Within DFT (PBEsol), GaYSc2N4 in No. 160 is found to have an E_form of -1.47 eV atom⁻¹.
Within HSE06+D3, ZrSe2 in No. 166 (-1.5% biaxial strain in the (0001) plane) is found to have an a-axis length of 3.720 Å, a c of 19.59 Å, a crystal density of 5.288 g/cm³, a mean nearest-neighbour (NN) spacing of 2.672 Å, a shortest center-to-vertex distance in the Zr coordination polyhedron of 2.672 Å and a maximum first-shell bond length around zirconium of 2.672 Å. In experiments on unstrained ZrSe2 (hexagonal, P-3m1), the density is 5.48 g/cm³.
CO2 in R-3c (at 3 GPa) was studied in r2SCAN+D3(BJ), where its a-axis length equals 9.236 Å, its c equals 11.40 Å, its crystal density equals 2.082 g/cm³, its mean nearest-neighbour (NN) spacing equals 1.158 Å, its shortest center-to-vertex distance in the O coordination polyhedron equals 1.158 Å and its maximum first-shell bond length around oxygen equals 1.158 Å. As measured, CO2 (solid, Pa-3) at ambient pressure has a density of 1530 kg/m³ (194 K).
LaAg2GaS4 in I-4 was studied in DFT (PBEsol), where its effective mass of electrons equals 0.33 m₀.